Calculated properties

With r²SCAN, we obtain for CsNpAgS3 (Cmcm) (+3.6% biaxial strain in the (001) plane, other dimensions held) a magnetic moment of 0.50 Bohr magnetons per atom.